DFT results

* Ni4In2SnBi5 (No. 111): PET-OMat-S (machine-learned potential) G_VRH 16.22 GPa, Young's modulus (Voigt–Reuss–Hill average) 45.20 GPa, maximum zone-centre vibrational frequency of the computational cell 142.2 cm⁻¹, Ni2InSn3–Ni2InBi3 mixing energy (P42/mcm endmembers as reference) 19.64 meV per atom, ν_VRH 0.393, vL (polycrystal) 3.071 km s⁻¹
* ordered InP0.25As0.25Sb0.5 (No. 38): r2SCAN G_VRH 25.42 GPa, Young's modulus (Voigt–Reuss–Hill average) 65.36 GPa, ν_VRH 0.286, Vickers hardness HV from an empirical formula 3.838 GPa, vL (polycrystal) 3.959 km s⁻¹, transverse elastic wave velocity in the polycrystal 2.168 km s⁻¹
* TiMnRhCo (No. 216): MACE-MPA-0 (machine-learned potential) G_VRH 62.57 GPa, Young's modulus (Voigt–Reuss–Hill average) 169.4 GPa, C11 237.6 GPa, C12 170.7 GPa, C44 95.07 GPa, ν_VRH 0.354
* BaIn2P2 (No. 12): PBEsol G_VRH 33.18 GPa, Young's modulus (Voigt–Reuss–Hill average) 82.46 GPa, ν_VRH 0.243, vL (polycrystal) 4.322 km s⁻¹, transverse elastic wave velocity in the polycrystal 2.520 km s⁻¹, elastic Debye temperature θD 276.5 K